When the reaction Ru(tmm)(CO)3* → Ru(CO)3* + tmm* on Ru(0001) precovered with 3.1 tmm per nm² (1.59 nm² cell, tmm: trimethylenemethane) is calculated with RPBE//rev-vdW-DF2 (remark: only an estimate, as no saddle converged), the ETS relative to the gas-phase reactant is 6.00 eV.
When the reaction HCl* → Cl* + H* on Mo(110) precovered with 8.0 N per nm² (1.12 nm² cell) is calculated with r2SCAN+rVV10//rev-vdW-DF2 (remark: the same calculation in rev-vdW-DF2 missed its lab check on clean surfaces' barriers; any barrier to entering the layer is left out), the ETS relative to the gas-phase reactant is 0.17 eV.